DFT results

## Cu3Co in Pmmn
GGA-PBEsol results
remark: not the ground state
formation energy: 0.20 eV/atom

## CsTaAs2O8 in C2/m
HSE results
lattice constant a: 8.967 Å
lattice constant b: 5.460 Å
lattice constant c: 9.141 Å
density: 4.398 g/cm³
mean distance to the nearest neighbour: 1.822 Å
β of the conventional cell: 93.34 °